Calculated properties

The reaction [C3H3N2]* + Ru(tmm)(CO)3 → [C3H3N2]Ru(tmm)(CO)2* + CO (Ru(tmm)(CO)3 = tricarbonyl(trimethylenemethane)ruthenium) at a full inhibitor layer of imidazole (bound by imidazole → C3H3N2* + ½ H2; 3.9 per nm²), less one molecule per cell, on clean (100) surface of TiN (1.78 nm² cell) was studied in optB88-vdW//r²SCAN+rVV10 (remark: not checked against measurements; an unconfirmed saddle), where its TS energy relative to separated reactants equals -0.13 eV and its Ea from the adsorbed state equals 1.27 eV.